First-principles data

Within r²SCAN+rVV10, a Cl atom (no bond to the surface; accepting 3 H bonds from O) of reacted HCl (split into Cl (with no bond to the surface) and H (on O)) on hydroxylated α-Al₂O₃(0001) (15.3 bridging OH/nm²) (surface concentration Γ = 0.73 nm⁻²) (remark: other products may be lower) is found to have a shortest H-bond length H···A (accepted from O) of 1.75 Å and a vertical position with respect to the top non-H surface atom prior to adsorption of 2.6 Å.
Within r²SCAN+rVV10, a Cl atom (no bond to the surface; accepting 3 H bonds from O) of reacted HfCl4 (split into Cl3Hf (on O) and Cl (with no bond to the surface)) on AlN(0001) with its top Al layer fully capped by OH and H₂O in a 3:1 ratio (surface concentration Γ = 1.00 nm⁻²) (remark: the slab has an unscreened polarization field; the surface is metastable, as it has a lower form; other products may be lower) is found to have a shortest H-bond length H···A (accepted from O) of 1.85 Å and a vertical position with respect to the top non-H surface atom prior to adsorption of 2.0 Å.